Q: What does r²SCAN give for rhombohedral SrTaN2 in R-3m, #166?
A: The ΔE_f is -1.21 eV/atom.

Q: What does r2SCAN+rVV10 give for orthorhombic Nb2Mo3O14(010) in Imm2, #44 (remark: the crystal distorts in a learned potential)?
A: The ionization potential (semilocal DFT) is 8.69 eV and the electron affinity χ from a semilocal functional is 7.11 eV.